## hydroxylated monoclinic HfO2(-111), with 2.3 terminal OH and 2.3 bridging OH per nm², reaction C4H9S* + H* → BuSH at a full inhibitor layer of butanethiol (bound by BuSH + OH* → C4H9S* + H2O; 3.8 per nm²), 1.31 nm² cell
transition-state theory on optB88-vdW//r2SCAN+rVV10 results
remark: r2SCAN+rVV10 missed its lab check on layers' densities and losses; the loss may only thin the layer; the saddle may be that of another motion
log10 of the net rate per site in s⁻¹ at 150 °C, ignoring competing reactions: -2.9
log10 of the net rate per site in s⁻¹ at 250 °C, ignoring competing reactions: 1.2
log10 of the net rate per site in s⁻¹ at 350 °C, ignoring competing reactions: 3.9
log10 of the net rate per site in s⁻¹ at 450 °C, ignoring competing reactions: 5.9

## bare TiN(100) surface, reaction InMe3 → InMe2* + Me* (InMe3 = trimethylindium) at a full inhibitor layer of butanethiol (bound by BuSH → C4H9S* + ½ H2; 5.6 per nm²), less one molecule per cell,, 1.78 nm² supercell
rev-vdW-DF2//r2SCAN+rVV10 results
remark: not checked against measurements; other bonds change too; the inhibitors move aside, over an unknown barrier; the reference layer relaxed to a lower form
reaction energy to the adsorbed products, relative to the separated reactants: 0.38 eV